Simulation summary

RPA@r2SCAN gives Ta2Al (space group I4/mmm) a formation energy of -0.13 eV/atom. Experimentally, Ta2Al (P42/mnm) has a formation enthalpy of -34.2 kJ/mol, or -0.118 eV/atom (298 K, Knudsen effusion mass spectrometry).
vdW-DF2 gives K2CaHfS4 (space group P2/m) a hole mass (harmonic mean over directions) of 0.606 m_e.